Calculated properties

clean W(110), tetrakis(dimethylamido)hafnium adsorbed on a full inhibitor layer of pinacolborane (bound by HBpin → BC6H12O2* + ½ H2; 2.7 per nm²), less one molecule per cell,, in-plane cell area 1.48 nm² | rev-vdW-DF2//r2SCAN+rVV10 (remark: not checked against measurements) | E$_{ads}$ of the molecule (negative = bound) -1.00 eV
hydroxylated monoclinic HfO2(-111), with 2.3 terminal OH and 2.3 bridging OH per nm², HfCl4 adsorbed on a full inhibitor layer of aniline (bound by aniline + OH* → C6H6N* + H2O; 4.6 per nm²), 1.31 nm² cell | optB88-vdW//r2SCAN+rVV10 (remark: not checked against measurements) | E$_{ads}$ of the molecule (negative = bound) -0.46 eV
clean Cu(110), tricarbonyl(trimethylenemethane)ruthenium adsorbed on a full inhibitor layer of aniline (bound by aniline → C6H6N* + ½ H2; 3.7 per nm²), in-plane cell area 1.08 nm² | rev-vdW-DF2//r2SCAN+rVV10 (remark: not checked against measurements) | E$_{ads}$ of the molecule (negative = bound) -0.52 eV
pristine (100) surface of TiN, tricarbonyl(1,3-cyclohexadiene)ruthenium adsorbed on a full inhibitor layer of trimethoxy(propyl)silane (bound by Si(nPr)(OMe)3 → SiC5H13O2* + CH3O*; 1.7 per nm²), less one molecule per cell,, in-plane cell area 1.78 nm² | optB88-vdW//r2SCAN+rVV10 (remark: not checked against measurements) | E$_{ads}$ of the molecule (negative = bound) -1.04 eV
clean Ru(0001), RuO4 adsorbed on a full inhibitor layer of benzenethiol (bound by PhSH → C6H5S* + ½ H2; 1.9 per nm²), less one molecule per cell,, in-plane cell area 1.57 nm² | r2SCAN+rVV10 (remark: not checked against measurements) | E$_{ads}$ of the molecule (negative = bound) -4.61 eV
methylated amorphous SiO2 (a model of SiOCH), with 2.8 Si-CH3 and 1.4 OH per nm², carrying the product of O-H* + Mo(MeCp)(CO)2(NO) → O-Mo(CO)2(NO)* + MeCpH, H2 adsorbed, in-plane cell area 1.45 nm² | r2SCAN+rVV10 (remark: not checked against measurements; one patch of a glass that a learned potential made; the slab may have a lower form) | E$_{ads}$ of the molecule (negative = bound) -0.05 eV